otherwise H-covered Si(110), band of the antisymmetric Si-H stretch of SiH2 bonded to Cl and Ge (one mode per cell) at the reacting site after the step SiH2Cl2(g) → SiH2Cl* + Cl* (at two bonded surface atoms (bare Ge and bare Ge)), 1.3 nm² cell
functional: rev-vdW-DF2
remark: not checked against measurements; the product may have lower forms
infrared intensity I_⊥ (per cell, field perpendicular to the surface plane): 0.1 km/mol

amorphous SiO2 with 4.1 OH/nm², band of the Si-H stretch of SiH3 bonded to O (the higher in wavenumber of 2 such; 2 modes per cell) at the reacting site after the step O-H* + SiH3(NiPr2) → O-SiH3* + HNiPr2, in-plane cell area of 1.5 nm²
functional: rev-vdW-DF2
remark: not checked against measurements; one small patch, and a learned potential made the glass; the product may have lower forms
infrared intensity I_⊥ (per cell, field perpendicular to the surface plane): 57 km/mol

(0001) face of beta-Si3N4 carrying 6.0 NH2 sites and 6.0 NH sites per nm², band of the antisymmetric N-H stretch of hydrogen-bonded NH2 bonded to Si (one mode per cell) at the reacting site before the step N-MoF5* + N2H4 → N-MoF4(NHNH2)* + HF (earlier: MoF6 binds at N-H and loses F as HF; one surface proton had also moved), in-plane cell area of 1.5 nm²
functional: r2SCAN+rVV10
remark: not checked against measurements
infrared intensity I_⊥ (per cell, field perpendicular to the surface plane): 10 km/mol